r2SCAN gives hexagonal C3Nb2Zr in No. 194 a density of 7.21 g/cc, an E_compound − E_competing phases of 103 meV atom⁻¹, a cohesive energy (E_coh) of 7.58 eV atom⁻¹ and a D(EF) of 0.29 per eV per atom. As measured, CaCl3Tl (phase not stated) has a density of 3.77 g/cm³. r2SCAN+rVV10 predicts that orthorhombic perovskite CaCl3Tl has a density of 4.27 g/cc, an E_compound − E_competing phases of 8 meV atom⁻¹ and a cohesive energy (E_coh) of 3.88 eV atom⁻¹. r2SCAN+U gives CdNpO4 in Cmmm a density of 8.15 g/cc and an E_compound − E_competing phases of -50 meV atom⁻¹. r2SCAN+U gives rhombohedral Cu6LuO22Ta7 in No. 148 a density of 8.40 g/cc and an E_compound − E_competing phases of 32 meV atom⁻¹.